crystal & space group & method & result \\
\hline
Ag2Cu4Y3 & C2/m & r²SCAN & Y-4d N(EF) per eV per Y atom 0.99; Cu-3d N(EF) per eV per Cu atom 0.075; Ag-4d N(EF) per eV per Ag atom 0.041 \\
Hg4KNa2 & I4/mmm & r²SCAN & Hg-5d N(EF) per eV per Hg atom 0.005 \\
Sc2PtCu2AuAl2 & P-4m2 & r²SCAN & Sc-3d N(EF) per eV per Sc atom 0.82; Pt-5d N(EF) per eV per Pt atom 0.28; Cu-3d N(EF) per eV per Cu atom 0.15; Au-5d N(EF) per eV per Au atom 0.11; Al-3p N(EF) per eV per Al atom 0.44 \\
Na3Pu3S8V & R-3m & r²SCAN & Pu-6d N(EF) per eV per Pu atom 0.035; Pu-5f N(EF) per eV per Pu atom 2.36; V-3d N(EF) per eV per V atom 0.14; S-3p N(EF) per eV per S atom 0.024 \\
BMgNiRh2 & P4/mmm & r²SCAN & Ni-3d N(EF) per eV per Ni atom 0.70; Rh-4d N(EF) per eV per Rh atom 0.56; B-2p N(EF) per eV per B atom 0.044 \\
MgPd4ScSn2 & R-3m & r²SCAN & Sc-3d N(EF) per eV per Sc atom 0.68; Pd-4d N(EF) per eV per Pd atom 0.23; Sn-5s N(EF) per eV per Sn atom 0.057; Sn-5p N(EF) per eV per Sn atom 0.58 \\
IrRuTi2 & P4/mmm & r²SCAN & Ti-3d N(EF) per eV per Ti atom 0.77; Ru-4d N(EF) per eV per Ru atom 0.26; Ir-5d N(EF) per eV per Ir atom 0.84 \\
Au2Ca8Zn & Cm & r²SCAN & Ca-3d N(EF) per eV per Ca atom 0.56; Au-5d N(EF) per eV per Au atom 0.032; Zn-3d N(EF) per eV per Zn atom 0.003 \\
Ag2F6Tl & P2_1/c & r²SCAN & Tl-6s N(EF) per eV per Tl atom 0.005; Tl-6p N(EF) per eV per Tl atom 0.013; Ag-4d N(EF) per eV per Ag atom 0.70; F-2p N(EF) per eV per F atom 0.10 \\
BaIr2Mg2 & I4/mmm & r²SCAN & Ba-5d N(EF) per eV per Ba atom 0.049; Ir-5d N(EF) per eV per Ir atom 0.27 \\
Mg2Ni3Ge & P63/mmc & r²SCAN & Ni-3d N(EF) per eV per Ni atom 0.46; Ge-4s N(EF) per eV per Ge atom 0.048; Ge-4p N(EF) per eV per Ge atom 0.38 \\
Ba2IrNSe & P4/mmm & r2SCAN+rVV10 & Ba-5d N(EF) per eV per Ba atom 0.062; Ir-5d N(EF) per eV per Ir atom 0.36; N-2p N(EF) per eV per N atom 0.20; Se-4p N(EF) per eV per Se atom 0.021 \\
In2RuSc6 & P-62m & r²SCAN & Sc-3d N(EF) per eV per Sc atom 1.10; Ru-4d N(EF) per eV per Ru atom 0.52; In-5s N(EF) per eV per In atom 0.026; In-5p N(EF) per eV per In atom 0.47 \\
Ba2Ge4Pd5 & Fmmm & r²SCAN & Ba-5d N(EF) per eV per Ba atom 0.52; Pd-4d N(EF) per eV per Pd atom 0.27; Ge-4s N(EF) per eV per Ge atom 0.059; Ge-4p N(EF) per eV per Ge atom 0.56 \\
Ta4FeGa & P4/mcc & r²SCAN & Ta-5d N(EF) per eV per Ta atom 0.58; Fe-3d N(EF) per eV per Fe atom 0.78; Ga-4s N(EF) per eV per Ga atom 0.013; Ga-4p N(EF) per eV per Ga atom 0.16 \\
Al2AuSc3 & P4/mmm & r²SCAN & Sc-3d N(EF) per eV per Sc atom 0.77; Au-5d N(EF) per eV per Au atom 0.14; Al-3p N(EF) per eV per Al atom 0.20 \\
Al2Pt4ScY & P-6m2 & r²SCAN & Y-4d N(EF) per eV per Y atom 0.63; Sc-3d N(EF) per eV per Sc atom 0.63; Pt-5d N(EF) per eV per Pt atom 0.16; Al-3p N(EF) per eV per Al atom 0.62 \\
CrPU & P2_1/m & r²SCAN & U-6d N(EF) per eV per U atom 0.16; U-5f N(EF) per eV per U atom 1.28; Cr-3d N(EF) per eV per Cr atom 0.43; P-3p N(EF) per eV per P atom 0.075 \\
Y6IrAg5 & Cmmm & r²SCAN & Y-4d N(EF) per eV per Y atom 0.81; Ir-5d N(EF) per eV per Ir atom 0.28; Ag-4d N(EF) per eV per Ag atom 0.068 \\
ZrNiGa2 & Cmcm & r²SCAN & Zr-4d N(EF) per eV per Zr atom 0.93; Ni-3d N(EF) per eV per Ni atom 0.54; Ga-4s N(EF) per eV per Ga atom 0.030; Ga-4p N(EF) per eV per Ga atom 0.17 \\
BaSrAu & Pbca & r²SCAN & Ba-5d N(EF) per eV per Ba atom 1.18; Sr-4d N(EF) per eV per Sr atom 0.79; Au-5d N(EF) per eV per Au atom 0.041 \\
BCu2Mg2Pt4 & I4/mmm & r²SCAN & Pt-5d N(EF) per eV per Pt atom 0.16; Cu-3d N(EF) per eV per Cu atom 0.10; B-2p N(EF) per eV per B atom 0.26 \\
Ta5Ga3 & I4/mcm & r²SCAN & Ta-5d N(EF) per eV per Ta atom 0.69; Ga-4s N(EF) per eV per Ga atom 0.012; Ga-4p N(EF) per eV per Ga atom 0.17 \\
Ag5AlY6 & Cmmm & r²SCAN & Y-4d N(EF) per eV per Y atom 0.77; Ag-4d N(EF) per eV per Ag atom 0.052; Al-3p N(EF) per eV per Al atom 0.55 \\
Y4RuPd3 & P4/mmm & r²SCAN & Y-4d N(EF) per eV per Y atom 0.46; Ru-4d N(EF) per eV per Ru atom 0.22; Pd-4d N(EF) per eV per Pd atom 0.14 \\
CoNiPd2 & P-1 & r²SCAN & Co-3d N(EF) per eV per Co atom 0.82; Ni-3d N(EF) per eV per Ni atom 1.03; Pd-4d N(EF) per eV per Pd atom 0.50 \\
GaInSn & Fmmm & r²SCAN & In-5s N(EF) per eV per In atom 0.12; In-5p N(EF) per eV per In atom 0.27; Ga-4s N(EF) per eV per Ga atom 0.12; Ga-4p N(EF) per eV per Ga atom 0.25; Sn-5s N(EF) per eV per Sn atom 0.081; Sn-5p N(EF) per eV per Sn atom 0.39 \\
AlAu2Hf3 & Fd-3m & r²SCAN & Hf-5d N(EF) per eV per Hf atom 0.93; Au-5d N(EF) per eV per Au atom 0.15; Al-3p N(EF) per eV per Al atom 0.18 \\
AlHfPdRh & F-43m & r²SCAN & Hf-5d N(EF) per eV per Hf atom 0.55; Rh-4d N(EF) per eV per Rh atom 0.65; Pd-4d N(EF) per eV per Pd atom 0.33; Al-3p N(EF) per eV per Al atom 0.46 \\
BCo4Ge & Pnma & r²SCAN & Co-3d N(EF) per eV per Co atom 0.65; Ge-4s N(EF) per eV per Ge atom 0.021; Ge-4p N(EF) per eV per Ge atom 0.11; B-2p N(EF) per eV per B atom 0.098 \\
Zr2V4Ga3N3 & C2/c & r²SCAN & Zr-4d N(EF) per eV per Zr atom 0.34; V-3d N(EF) per eV per V atom 0.99; Ga-4s N(EF) per eV per Ga atom 0.021; Ga-4p N(EF) per eV per Ga atom 0.089; N-2p N(EF) per eV per N atom 0.089 \\
In4Ni2Sc3 & P-6 & r²SCAN & Sc-3d N(EF) per eV per Sc atom 0.38; Ni-3d N(EF) per eV per Ni atom 0.20; In-5s N(EF) per eV per In atom 0.013; In-5p N(EF) per eV per In atom 0.14 \\